Computed values

CrMn₄Si₂ [P4/nmm, #129] by r²SCAN => calculated Eg 0.00 eV
InO(OH) [Pmn21], (010) surface by HSE06, as a correction to r2SCAN+rVV10 (remark: about 1.2 eV more on a face of like energy) => ionization potential from the HSE06 hybrid functional 6.24 eV, electron affinity χ of the lowest-energy surface calculated with HSE06 2.52 eV
In₂O₃ [Pbcn, #60] by r2SCAN+rVV10 => mean surface energy of the equilibrium morphology 1.66 J m-2, area fraction of the dominant facet family in the Wulff shape 25 %, equilibrium morphology flatness 1.06, elongation of the crystal's equilibrium form 1.03, Wulff crystal sphericity 0.96, E_f of a 5 nm nanoparticle -1.723 eV per atom
SiHSeF [Pm, #6] by HSE06 => calculated smallest direct gap 4.88 eV, calculated band gap in the presence of spin-orbit coupling 4.35 eV
2H-WS₂ [P6₃/mmc, #194], neutral sulfur vacancy, S-rich by r²SCAN => formation energy E_f 3.11 eV
NbZn₂Al [P3m1, #156] by r²SCAN => magnetization M 0.00 Bohr magnetons per atom
monoclinic Gd₂MoO₆ by r2SCAN, with HSE06's ε∞ => highest Γ-point phonon frequency including LO–TO splitting 882 cm-1
monoclinic GaTe, hydrogen in an interstitial position by the study of a defect (r2SCAN+rVV10, against HSE06's band edges) => formation energy of the defect with the Fermi level at mid-gap, under growth conditions that favour it 1.66 eV